Simulation summary

gray As (R-3m, rhombohedral)
functional: r2SCAN+rVV10
real part of the dielectric constant at a wavelength of 633 nm: 12
dielectric loss factor ε″ at 633 nm wavelength: 23

LaSbO (C2/m, monoclinic)
functional: r2SCAN meta-GGA
real part of the dielectric constant at a wavelength of 633 nm: 3.9
dielectric loss factor ε″ at 633 nm wavelength: 4.2

YRh2Zn4 (P42/mnm, tetragonal)
functional: r2SCAN meta-GGA
real part of the dielectric constant at a wavelength of 633 nm: -7.0
dielectric loss factor ε″ at 633 nm wavelength: 22

Rh6IrPt (P4/mmm, tetragonal)
functional: r2SCAN meta-GGA
real part of the dielectric constant at a wavelength of 633 nm: -37
dielectric loss factor ε″ at 633 nm wavelength: 33

LiNbPt6 (P4/mmm, tetragonal)
functional: r2SCAN meta-GGA
real part of the dielectric constant at a wavelength of 633 nm: 7.0
dielectric loss factor ε″ at 633 nm wavelength: 34

ZrCoAl (Pnma, orthorhombic)
functional: r2SCAN meta-GGA
real part of the dielectric constant at a wavelength of 633 nm: -1.1
dielectric loss factor ε″ at 633 nm wavelength: 27

Cu2ZnAl (P4/mmm, tetragonal)
functional: r2SCAN meta-GGA
real part of the dielectric constant at a wavelength of 633 nm: 1.6
dielectric loss factor ε″ at 633 nm wavelength: 25

Y4As3Te (P63/mmc)
functional: r2SCAN+rVV10
real part of the dielectric constant at a wavelength of 633 nm: 8.7
dielectric loss factor ε″ at 633 nm wavelength: 6.0

LaMg5In7 (Imm2, orthorhombic)
functional: r2SCAN meta-GGA
real part of the dielectric constant at a wavelength of 633 nm: -20
dielectric loss factor ε″ at 633 nm wavelength: 29

Y6P5S (C2/m, monoclinic)
functional: r2SCAN meta-GGA
real part of the dielectric constant at a wavelength of 633 nm: 10
dielectric loss factor ε″ at 633 nm wavelength: 7.1

TaNbC (P3m1)
functional: r2SCAN meta-GGA
real part of the dielectric constant at a wavelength of 633 nm: 5.8
dielectric loss factor ε″ at 633 nm wavelength: 22

Ti4Sb3 (I-43d, cubic)
functional: r2SCAN meta-GGA
real part of the dielectric constant at a wavelength of 633 nm: 2.4
dielectric loss factor ε″ at 633 nm wavelength: 15